Calculated properties

Crystal & Symmetry & lab value & Functional & Remark & Formation energy per atom [eV atom⁻¹] \\
\hline
W$_2$Co$_3$CuNi$_2$ & C2 & - & LAK & doubtful: it includes the strain energy of another functional's geometry & 0.4 \\
Sn$_2$PtSe$_5$S & Cm & - & rev-vdW-DF2 & - & -0.4 \\
CaPdMnGe$_2$ & I$\bar{4}$m2 & - & r²SCAN+rVV10 & doubtful: it includes the strain energy of another functional's geometry & -0.6 \\
MgY$_2$ZnCd$_3$ & Cm & - & DFT-PBEsol & - & -0.3 \\
ordered AgInS$_{0.5}$Te$_{0.5}$Se & C2 & - & DFT-r2SCAN & - & -0.5 \\
Y$_4$IrAg$_3$ & P4/mmm & - & r²SCAN+rVV10 & - & -0.5 \\
WAgCu & I4mm & - & DFT-PBEsol & - & 0.4 \\
Ca$_2$Pd$_4$Ga$_3$Si & P$\bar{4}$m2 & - & DFT-r2SCAN & - & -0.7 \\
Ba8Cu3Au3Zn2 & Fmm2 & - & TM & doubtful: it includes the strain energy of another functional's geometry & -0.2 \\
avogadrite (KBF4) & Pnma & formation enthalpy -1887 kJ/mol (single crystal, 298 K, reaction calorimetry) & DFT-PBEsol & - & -3.1 \\
ScTiIrNi & F$\bar{4}$3m & - & DFT (LDA) & doubtful: it includes the strain energy of another functional's geometry & -0.7 \\
VCr8 & I4/mmm & - & PET-OMat-S (machine-learned potential) & - & 0.0 \\
Sc$_6$AsS$_5$ & C2/m & - & DFT-PBEsol & - & -1.9 \\
SnO$_2$ & P6$_3$22 & SnO2 (P42/mnm): formation enthalpy -579 kJ/mol (298 K) & WC & doubtful: it includes the strain energy of another functional's geometry & -1.2 \\
Ba5Se4Te & Immm & - & DFT-PBEsol & - & -2.0 \\
Ga8Al2N4As3P3 & Pm & - & mBEEF & doubtful: it includes the strain energy of another functional's geometry & -0.3 \\
Ti$_3$Fe & Pm$\bar{3}$n & - & DFT-PBEsol & - & -0.1 \\
Ta5WRu4 & P4/mmm & - & r²SCAN+SOC & doubtful: it includes the strain energy of another functional's geometry & -0.3 \\
Ti$_3$Ni & Cmcm & - & DFT-PBEsol & - & -0.2 \\
YNi$_3$AlTl & Imma & - & DFT-r2SCAN & - & -0.3 \\
ordered Ta$_{0.375}$Nb$_{0.625}$N & P3m1 & - & PET-OMat-S (machine-learned potential) & - & -1.2 \\
IrCo4Pt & P-3m1 & - & DFT-PBEsol & - & 0.1 \\
ZrRh$_3$Ge$_2$ & P6$_3$/mmc & - & DFT-PBEsol & - & -0.8 \\
ordered BeZnTe$_{0.5}$S$_{1.5}$ & Cm & - & DFT (LDA) & doubtful: it includes the strain energy of another functional's geometry & -0.7 \\